IrCuZn₆ (space group Pmm2, #25) by DFT (PBEsol) → volume 13.3 Å³ per atom
Na₅NpO₆ (space group C2/m, #12), (100) biaxial strain, ε = +2.25% by PET-OMat-S+D3(BJ) (machine-learned potential) → energy relative to the unstrained cell 4.875 meV/atom, mean in-plane stress, positive in tension 2.653 GPa
Be₂Cd₃Se₃Te₂ (space group R3m, #160) by DFT (r2SCAN) → formation energy -0.60 eV per atom
Sr₂AsBr (space group R3̄m, #166) by DFT (PBEsol) → elastic constant C13 18.73 GPa, elastic constant C33 41.55 GPa, elastic constant C44 18.47 GPa, Poisson's ratio (Hill average) 0.245, longitudinal speed of sound in a polycrystal 3.593 km/s, transverse speed of sound in a polycrystal 2.088 km/s
Nb₄Mo (space group R3̄m, #166) by PET-OMat-S (machine-learned potential) → elastic constant C44 43.61 GPa, Poisson's ratio (Hill average) 0.438, longitudinal speed of sound in a polycrystal 4.972 km/s, transverse speed of sound in a polycrystal 1.653 km/s, elastic Debye temperature 214.8 K
TaSeS (space group P3̄m1, #164), at the lattice parameters of ZrSeS by rev-vdW-DF2 → density of states within about 0.4 eV of the Fermi level 0.698 states/eV per atom
Ta₃Os (space group Pm3̄n, #223), +1.5% uniaxial deformation along [110] by mBEEF → density of states within about 0.2 eV of the Fermi level 0.564 states/eV per atom, energy relative to the unstrained cell 2.907 meV/atom, uniaxial stress, positive in tension 3.846 GPa
TaNbO₅ (space group Immm, #71) by SCAN (remark: doubtful: it includes the strain energy of another functional's geometry) → formation energy -3.02 eV per atom